Simulation summary

At the PBEsol level, a Na substitutional (Na_Ge) in germanium (Ge) (net charge -3, off-centre Na in the optimised geometry, akin to an interstitial with an adjacent vacancy) (remark: from a small supercell, whose images affect the defect strongly; the host's gap nearly or wholly closes in this functional; rough, as an atom is too loosely held to be harmonic; sensitive to a small gap between the defect's levels) shows an on-site force constant of Na along the softest direction of 1.6 eV/Å², a Na self-force constant in the principal direction of intermediate stiffness of 1.7 eV/Å² and an on-site force constant of Na along the stiffest direction of 5.5 eV/Å².